cubic YbPd [No. 221], neutral Pd-on-Yb antisite defect (PdYb), 32 atoms per supercell | TASK | density of states within about 0.4 eV of the Fermi level 0.339 states/eV per atom
(010)-oriented monoclinic Mg<sub>3</sub>ZnO<sub>4</sub> surface [No. 8], 8.2 Å thick layer | rigid-ion Morse (force field) | surface energy 1.27 J/m²
Fe2P2O7 [C2/m] | HSE06 (remark: doubtful) | theoretical widest gap near the Fermi level 3.720 eV
trigonal SrCoO<sub>6</sub>At [No. 149], neutral native O interstitial (O<sub>i</sub>), 27 atoms per supercell | r2SCAN | net spin moment of the cell 2 μB | largest spin moment on one atom 1.340 μB